{"formula": "monoclinic SnGe₁₀Si", "sg": "Cm, no. 8", "case": "neutral Si self-interstitial, 36-atom cell, chemical potentials of the pure elements", "xc": "LDA", "remark": "doubtful: it includes the strain energy of another functional's geometry", "formation enthalpy [eV]": 2.51}
{"formula": "Sc4Ta3NbO16", "sg": "C2", "xc": "r²SCAN", "strong-absorption edge at α = 10 × 10⁴ cm⁻¹ [eV]": 4.434, "reflectivity R(λ = 589 nm) [%]": 15.44, "real refractive index (589 nm)": 2.294, "imaginary refractive index (589 nm)": 0.000, "real refractive index (193 nm)": 2.342, "imaginary refractive index (193 nm)": 1.613}
{"formula": "monoclinic CaCrMoO₆", "sg": "Cm, no. 8", "xc": "LAK", "magnetization M [μB per atom]": 0.22}
{"formula": "triclinic Sc₅SbTe₅", "sg": "P1̄, no. 2", "case": "neutral vacancy on the Te sublattice (site 1 of 3), 33-atom cell, chemical potentials of the pure elements", "xc": "LDA", "remark": "doubtful: it includes the strain energy of another functional's geometry", "formation enthalpy [eV]": 3.55}
{"formula": "triclinic In₃Al₃P₂Sb₄", "sg": "P1, no. 1", "case": "neutral vacancy on the P sublattice (next to 3 Al and 1 In), 24-atom cell, chemical potentials of the pure elements", "xc": "PET-OMat-S (machine-learned potential)", "formation enthalpy [eV]": 2.80}
{"formula": "monoclinic MgMnBi₂S₄Cl₂", "sg": "C2/m, no. 12", "case": "neutral vacancy on the Bi sublattice, 30-atom cell, chemical potentials of the pure elements", "xc": "r²SCAN", "remark": "not the ground state", "formation enthalpy [eV]": 2.76}
{"formula": "orthorhombic CoAg₇", "sg": "Fmmm, no. 69", "xc": "GGA-PBEsol", "volume per atom [Å3/atom]": 16.0}
{"formula": "BaCu₂Al", "case": "slab model of the (101̄0) surface, about 7 Å thick, orientation given in the ordered crystal's axes, with silver in place of the outermost copper", "xc": "HSE12s", "vacuum work function [eV]": 3.08}
{"formula": "InGaSe2", "sg": "P-6m2", "case": "Cl substituting for Se (site 2 of 4), 1 in 24", "xc": "vdW-DF2", "remark": "doubtful", "energy of substitution [eV]": 0.00}
{"formula": "rhombohedral V₇Al", "sg": "R3̄m, no. 166", "case": "Zn at the Al position, on 1 of 4 sublattice sites", "xc": "HSE12s", "mean density of states in a window of roughly ±0.4 eV centred on EF [states/eV per atom]": 0.893}
{"formula": "NbRh5In4", "sg": "P4/mmm", "case": "(110) surface, 8.6 Å film", "xc": "GGA-PBEsol", "surface formation energy [J/m^2]": 1.58}
{"formula": "trigonal ordered PtSe₁.₆Te₀.₄", "sg": "P3m1, no. 156", "case": "P at the Se position (site 2 of 8), on 1 of 32 sublattice sites", "xc": "LDA", "mean density of states in a window of roughly ±0.4 eV centred on EF [states/eV per atom]": 0.321}
{"formula": "Pd12Ag3Cu", "sg": "P4/mmm", "case": "neutral Pd vacancy (site 3 of 5), 32-atom cell, from the pure elements", "xc": "BEEF-vdW", "remark": "doubtful: it includes the strain energy of another functional's geometry", "formation enthalpy [eV]": 0.87}
{"formula": "RbCuO2", "sg": "Cmcm", "xc": "HSE", "calculated Eg [eV]": 3.05}
{"formula": "tetragonal HfTaGe(001) slab", "sg": "I4/mmm, no. 139", "case": "14.6-Å-thick slab", "xc": "HSE", "calculated Eg [eV]": 0.00}
{"formula": "Hf4SSe3Te4", "sg": "Pm", "case": "neutral Hf vacancy (site 1 of 4), 24-atom cell, from the pure elements", "xc": "r²SCAN", "remark": "doubtful: it includes the strain energy of another functional's geometry", "formation enthalpy [eV]": 4.87}
{"formula": "monoclinic AuCu₂In₄(100) slab", "sg": "C2/m, no. 12", "case": "7.1-Å-thick slab", "xc": "LDA", "surface formation energy [J/m^2]": 1.20}
{"formula": "cubic ordered Hf₀.₅Zr₀.₅Zn₂", "sg": "F4̄3m, no. 216", "case": "Y at the Hf position, on 1 of 4 sublattice sites", "xc": "r²SCAN", "a [Å]": 7.354, "doped-site bond distance d_avg, averaged over the 16 nearest neighbours [Å]": 3.120, "relative change in mean atomic volume [%]": 1.709}
{"formula": "trigonal Cr₂Nb₂C₃Si", "sg": "P3m1, no. 156", "case": "Mn at the Cr position (site 2 of 4), 25% Mn doping", "xc": "HSE", "mean density of states in a window of roughly ±0.4 eV centred on EF [states/eV per atom]": 0.240, "spin polarization ratio near the Fermi energy [%]": 8.56, "M_tot per cell [μ_B]": 10.46, "maximum atom-resolved spin moment [μ_B]": 3.443}
{"formula": "orthorhombic ordered Cs₂MgPbAs₀.₅P₁.₅", "sg": "Fmm2, no. 42", "xc": "HSE", "calculated Eg [eV]": 0.00}
{"formula": "orthorhombic LaYRu₂Zn", "sg": "Imm2, no. 44", "xc": "HISS", "mean density of states in a window of roughly ±0.4 eV centred on EF [states/eV per atom]": 0.413}
{"formula": "monoclinic YSc₄In₃N₈", "sg": "Pm, no. 6", "case": "P at the N position (site 5 of 8), on 1 of 16 sublattice sites", "xc": "GAM", "remark": "doubtful: it includes the strain energy of another functional's geometry", "energy of substitution [eV]": 1.59}
{"formula": "Sn3S5Se", "case": "P substituting for S (site 2 of 2) in a sheet, 1 in 20", "xc": "MACE-MPA-0 (machine-learned potential)", "energy of substitution [eV]": 1.62}
{"formula": "Ru3PtGeSi3", "sg": "P4mm", "case": "(110) surface, 8.5 Å film", "xc": "r²SCAN", "average nearest-neighbour interatomic distance [Å]": 2.453, "distance between the top and bottom atomic planes of the slab [Å]": 7.083, "smallest interatomic separation [Å]": 2.334}
{"formula": "tetragonal Y₄ScS₄(100) slab", "sg": "I4/m, no. 87", "case": "8.4-Å-thick slab", "xc": "TASK", "vacuum work function [eV]": 1.55}
{"formula": "orthorhombic FePt₂Mn", "sg": "Cmmm, no. 65", "xc": "r²SCAN", "incompressibility [GPa]": 196}
{"formula": "Hf₂AlC MAX phase(101̄0) slab", "sg": "P6₃/mmc, no. 194", "case": "8.4-Å-thick slab", "xc": "HSE", "vacuum work function [eV]": 3.87}
{"formula": "trigonal Rh₂Ga₂Ge", "sg": "P3̄m1, no. 164", "case": "Al at the Ga position, on 1 of 12 sublattice sites", "xc": "GGA-PBEsol", "energy of substitution [eV]": -0.48}
{"formula": "tetragonal NbW₄Mo₅(101) slab", "sg": "P4/mmm, no. 123", "case": "9.3-Å-thick slab", "xc": "AM05", "vacuum work function [eV]": 3.39}
{"formula": "Bi2O2Te", "sg": "I4/mmm", "case": "Sn substituting for Bi, 1 in 10", "xc": "rev-vdW-DF2", "remark": "doubtful: it includes the strain energy of another functional's geometry", "energy of substitution [eV]": 0.18}
{"formula": "ZrAuZn2", "case": "(110) film, about 9 Å thick, with Cd for the outermost Zn", "xc": "GGA-PBEsol", "average nearest-neighbour interatomic distance [Å]": 2.755, "thickness between the outermost atoms [Å]": 8.502, "nearest-neighbor distance between a substituted site and the rest of the film [Å]": 2.940}
{"formula": "monoclinic ordered Y₂Si₁.₅Ge₀.₅O₇", "sg": "P2₁, no. 4", "xc": "r²SCAN", "incompressibility [GPa]": 155}